Computed values

an Ru atom dissolved interstitially in amorphous Ni50Ta50 (optimized from starting points in the largest free-volume pockets, avg. over sites) was studied in r²SCAN (remark: not checked against measurements; a learned potential made the glass), where its solution energy relative to bulk Ru equals 0.22 eV and its saddle-point energy of the lowest-barrier hop relative to bulk Ru equals 1.61 eV.
Chlorine trapped by the nitrogen vacancy in zirconium nitride (ZrN) (#225) (Cl adjacent to 6 Zr and 12 N, including the cost of creating the N vacancy, relative to gas-phase Cl2 and pure nitrogen) was studied in r2SCAN+rVV10 on rescaled r2SCAN geometries (remark: not checked against measurements), where its energy of solution ΔE_sol (ZPE not included) equals 4.25 eV and its solution energy E_sol with r²SCAN ZPE equals 4.30 eV.
One Ne atom in SiN:H (amorphous, H content 20 at.%, model Si44N62H26) (energetically preferred site in one glass model, centered 2.27 Å from the nearest atom of the unperturbed network, closest approach Ne–H at 2.31 Å) was studied in r2SCAN on r2SCAN+rVV10 geometries (remark: not checked against measurements; the glass is a bond-switching model), where its incorporation energy E_inc (free-gas reference, negative means bound) equals 0.05 eV.
Within r²SCAN, Ti on Si's site in WSi2 (I4/mmm) (rich limits set by the pure elements or spontaneous vacancies, ignoring other compounds) (remark: not checked against measurements; may not be converged with the cell's size) is found to have a Ti impurity formation energy in the W-rich limit, referenced to bulk Ti of 0.43 eV and a Ti impurity formation energy in the Si-rich limit, referenced to bulk Ti of 0.89 eV.
One Kr atom in ordinary-density a-SiO2 constructed with a bond-switching algorithm (energetically preferred site in one glass model, centered 3.21 Å from the nearest atom of the unperturbed network, closest approach Kr–O at 3.26 Å) was studied in rev-vdW-DF2 on r2SCAN+rVV10 geometries (remark: not checked against measurements; the glass is a bond-switching model), where its incorporation energy E_inc (free-gas reference, negative means bound) equals -0.24 eV.
Within HSE06 on r2SCAN geometries, an extra Au atom in hydrogenated amorphous silicon, with 10% H (charge +1, Fermi level at mid-gap, mean over cells' lowest sites) (remark: not checked against measurements; a learned potential made the glass; the glass settled further in some cells) is found to have a solution energy relative to a free Au atom of -3.01 eV.
one Mo interstitial in organosilicate glass (SiCOH) with one CH3 per Si (total charge +2, E_F halfway between the band edges, sample mean over cells with the metal at each cell's lowest-energy site) was studied in PBEsol on r2SCAN geometries (remark: not checked against measurements; the glass is a bond-switching model), where its solution energy relative to bulk Mo equals 6.82 eV and its solution energy relative to a free Mo atom equals -0.30 eV.
Interstitial Mo in NbN (P-6m2) was studied in optB86b-vdW on r2SCAN geometries (remark: not checked against measurements), where its solution energy of Mo relative to bulk Mo equals 11.69 eV.
Within RPBE on rescaled r2SCAN geometries, bromine trapped by the silicon vacancy in titanium disilicide (TiSi2) (#70) (Br adjacent to 5 Ti and 9 Si, including the cost of creating the Si vacancy, relative to gas-phase Br2 and pure silicon) (remark: not checked against measurements) is found to have an energy of solution ΔE_sol (ZPE not included) of 2.07 eV and a solution energy E_sol with r²SCAN ZPE of 2.10 eV.
Ge on Si's site in NiSi (Pnma) (rich limits set by the pure elements or spontaneous vacancies, ignoring other compounds) was studied in RPBE on r2SCAN geometries (remark: not checked against measurements), where its Ge impurity formation energy in the Ni-rich limit, referenced to bulk Ge equals -0.44 eV and its Ge impurity formation energy in the Si-rich limit, referenced to bulk Ge equals 0.48 eV.
Within r²SCAN, a Ge_Si center in tantalum disilicide (TaSi2) (#180) (element-rich limits at μ_i = μ_i(pure element) or where a vacancy formation energy reaches zero, other compounds neglected) (remark: not checked against measurements) is found to have a Ge impurity formation energy in the Ta-rich limit, referenced to bulk Ge of -0.17 eV and a Ge impurity formation energy in the Si-rich limit, referenced to bulk Ge of 0.51 eV.
Within rev-vdW-DF2 on r2SCAN+rVV10 geometries, one H2O molecule in x = 1.75 composition of a-SiOₓ modeled by Si40O70 (energetically preferred site in one glass model, centered 2.5 Å from the nearest atom of the unperturbed network, closest approach H–O at 1.88 Å) (remark: not checked against measurements; the glass is a bond-switching model) is found to have an incorporation energy E_inc (free-gas reference, negative means bound) of -0.49 eV.
an extra Ba atom in organosilicate glass (SiCOH) with CH2 as a quarter of its bridges (charge 0, mean over cells' lowest sites) was studied in r2SCAN+rVV10 on r2SCAN geometries (remark: not checked against measurements; the glass is a bond-switching model), where its solution energy relative to bulk Ba equals -0.53 eV and its solution energy relative to a free Ba atom equals -2.73 eV.
Within r²SCAN, carbon trapped by the aluminum vacancy in ruthenium aluminide (RuAl) (#221) (C with 4 Ru and 1 Al neighbors, including vacancy formation, C and Al chemical potentials from diamond and pure Al) (remark: not checked against measurements) is found to have an energy of solution ΔE_sol (ZPE not included) of 3.96 eV.
A Ti_Al center in scandium trialuminide (Al3Sc) (#221) was studied in RPBE on r2SCAN geometries (remark: not checked against measurements), where its solution energy of Ti relative to bulk Ti and bulk Al equals 0.59 eV.
Within r2SCAN on r2SCAN+rVV10 geometries, one H2 molecule in OH-containing amorphous SiO2 (OH/Si molar ratio 1/6, cell composition Si36O75H6) (energetically preferred site in one glass model, centered 3.18 Å from the nearest atom of the unperturbed network, closest approach H–O at 2.96 Å) (remark: not checked against measurements; the glass is a bond-switching model) is found to have an incorporation energy E_inc (free-gas reference, negative means bound) of -0.06 eV.
A C_i center in purple plague (AuAl2) (#225) (energetically preferred site, C with 4 Al and 1 Au neighbors, CH4 as the C source, H2 released) was studied in r²SCAN (remark: not checked against measurements), where its energy of solution ΔE_sol (ZPE not included) equals 4.51 eV and its ZPE-corrected solution energy equals 3.94 eV.
Co on C's site in TiC (Fm-3m) (rich limits set by the pure elements or spontaneous vacancies, ignoring other compounds) was studied in RPBE on r2SCAN geometries (remark: not checked against measurements), where its Co impurity formation energy in the Ti-rich limit, referenced to bulk Co equals 3.30 eV and its Co impurity formation energy in the C-rich limit, referenced to bulk Co equals 3.80 eV.
I trapped at a vacancy in Cu (Fm-3m) (I next to 12 Cu, including the vacancy's formation, I taken from I2 gas) was studied in PBEsol on rescaled r2SCAN geometries (remark: not checked against measurements), where its energy of solution ΔE_sol (ZPE not included) equals 2.49 eV and its solution energy E_sol with r²SCAN ZPE equals 2.51 eV.
Within rev-vdW-DF2 on r2SCAN+rVV10 geometries, one NO molecule in amorphous silicon oxycarbide with 9% C and no H (modelled as Si42C10O64) (at one cell's lowest site, centred 3.09 Å from the nearest atom of the undisturbed glass, closest contact N to O 2.90 Å) (remark: not checked against measurements; the glass is a bond-switching model; the search can miss sites where the gas takes an electron or reacts) is found to have an incorporation energy E_inc (free-gas reference, negative means bound) of -0.36 eV.
Within r²SCAN, a S_i center in titanium nitride (TiN) (#225) (ground-state site, kick-out geometry with S on the N site, S neighbors: 6 Ti and 6 N, matrix N shifted off-lattice, S source: H2S, by-product: H2) (remark: not checked against measurements; the small cell strains the interstitial, raising its energy) is found to have an energy of solution ΔE_sol (ZPE not included) of 7.55 eV and a ZPE-corrected solution energy of 7.49 eV.
an In atom dissolved interstitially in amorphous Si3N4 (total charge +3, E_F halfway between the band edges, sample mean over cells with the metal at each cell's lowest-energy site) was studied in PBEsol on r2SCAN geometries (remark: not checked against measurements; a learned potential made the glass; the guest binds to a flaw of the glass in some cells), where its solution energy relative to bulk In equals 3.62 eV and its solution energy relative to a free In atom equals 0.90 eV.
Within r2SCAN on r2SCAN+rVV10 geometries, one He atom in non-crystalline Ga2O3 (energetically preferred site in one glass model, centered 2.3 Å from the nearest atom of the unperturbed network, closest approach He–O at 2.38 Å) (remark: not checked against measurements; a learned potential made the glass) is found to have an incorporation energy E_inc (free-gas reference, negative means bound) of 0.26 eV.
amorphous SiO2 with one OH group to six Si, containing one interstitial Ru atom (q = 0, ensemble mean over amorphous models, lowest-energy site in each) was studied in r2SCAN+rVV10 on r2SCAN geometries (remark: not checked against measurements; the glass is a bond-switching model), where its solution energy relative to bulk Ru equals 4.16 eV and its solution energy relative to a free Ru atom equals -2.51 eV.
Hydrogen trapped by the carbon vacancy in zirconium carbide (ZrC) (#225) (H adjacent to 6 Zr, relative to the defect-free crystal and gas-phase H2, pure C as reservoir for the removed C) was studied in r²SCAN (remark: not checked against measurements), where its energy of solution ΔE_sol (ZPE not included) equals 0.03 eV and its ZPE-corrected solution energy equals 0.04 eV.
Within RPBE on rescaled r2SCAN geometries, H trapped at a vacancy of Ru in RuO2 (P42/mnm) (H next to 1 O, including the vacancy's formation, H taken from H2 gas, removed Ru referred to the pure element) (remark: not checked against measurements; run without spin, though r2SCAN would give the crystal moments; it has a very soft mode at the vacancy, so its vibrations are rough) is found to have a solution energy E_sol with r²SCAN ZPE of 1.40 eV.
Within PBEsol on r2SCAN geometries, an Au atom dissolved interstitially in amorphous Zr61Ni39 (optimized from starting points in the largest free-volume pockets, avg. over sites) (remark: not checked against measurements; a learned potential made the glass) is found to have a solution energy relative to bulk Au of -0.85 eV and a saddle-point energy of the lowest-barrier hop relative to bulk Au of 0.06 eV.
Within r2SCAN on r2SCAN+rVV10 geometries, one Kr atom in non-crystalline Si4O5N2 (energetically preferred site in one glass model, centered 2.63 Å from the nearest atom of the unperturbed network, closest approach Kr–O at 2.85 Å) (remark: not checked against measurements; a learned potential made the glass) is found to have an incorporation energy E_inc (free-gas reference, negative means bound) of 0.47 eV.
an extra Ga atom in hydrogenated amorphous silicon carbide (SiC:H) with 42% H (charge +1, Fermi level at mid-gap, mean over cells' lowest sites) was studied in DD-PBE0 on r2SCAN geometries (remark: not checked against measurements; the glass is a bond-switching model), where its solution energy relative to a free Ga atom equals -0.53 eV.
Interstitial Ni in W2C (P-31m) was studied in PBEsol on r2SCAN geometries (remark: not checked against measurements), where its solution energy of Ni relative to bulk Ni equals 2.29 eV.
A W_Ta center in tantalum hemicarbide (Ta2C) (#164) (element-rich limits at μ_i = μ_i(pure element) or where a vacancy formation energy reaches zero, other compounds neglected) was studied in RPBE on r2SCAN geometries (remark: not checked against measurements), where its W impurity formation energy in the Ta-rich limit, referenced to bulk W equals 0.82 eV and its W impurity formation energy in the C-rich limit, referenced to bulk W equals -0.18 eV.
A Cu_Ti center in titanium silicon carbide (Ti3SiC2) (#194) (most stable of the symmetry-inequivalent sites) was studied in PBEsol on r2SCAN geometries (remark: not checked against measurements), where its solution energy of Cu relative to bulk Cu and bulk Ti equals 3.81 eV.